According to DFT-LDA, BaTaO2 (space group C2/m) (remark: doubtful: it includes the strain energy of another functional's geometry) has a formation energy of -2.15 eV/atom. At the BEEF-vdW level, lead manganese tungstate (Pb2MnWO6) (space group C2/m) (ferromagnetic alignment) shows a theoretical band gap of 0.17 eV. According to HSEsol, CrAsSe4 (space group C2/m) (ferromagnetic alignment) has a largest spin moment on one atom of 2.956 μB. According to DFT (PBEsol), Y4Ir3Au (space group P4/mmm) (+3% uniaxial deformation along [100]) has a density of states within about 0.2 eV of the Fermi level of 0.467 states/eV per atom, an energy relative to the unstrained cell of 2.449 meV/atom and a uniaxial stress, positive in tension of 1.362 GPa. According to DFT (r2SCAN), AuNi3Sn3 (space group Cm) has a density of states within about 0.2 eV of the Fermi level of 0.440 states/eV per atom. According to DFT (r2SCAN), Ta5CN4 (space group R-3m) has a formation energy of -0.94 eV/atom. According to HISS+SOC, Sr4AuZn3 (space group Pmm2) (biaxially strained by -1% in the (001) plane) has a density of states within about 0.2 eV of the Fermi level of 0.641 states/eV per atom. At the hybrid DFT (HSE06) level, Pb5SnS3Te3 (space group P3m1) shows a theoretical smallest direct gap of 0.739 eV. According to r2SCAN+rVV10, Zr2HfS2Se4 (space group P3m1) (using the Zr2TiS2Se4 cell parameters) has a mean distance to the nearest neighbour of 2.613 Å and a mean distance from the Hf site to its 6 nearest neighbours of 2.598 Å. At the mBEEF level, VMo2Si3C6 (space group P3m1) (+2% uniaxial deformation along [1-100]) shows a volume of 11.3 Å³/atom. According to DFT (PBEsol), LiSmPd2P2 (space group P-3m1) (-1.2% uniaxial deformation along [1-100]) has a mean transverse strain of 0.435 %. At the DFT (r2SCAN) level, sodium titanium disulfide (NaTiS2) (space group P-3m1) (pressure: 10 GPa) shows a change in volume of -10.93 %.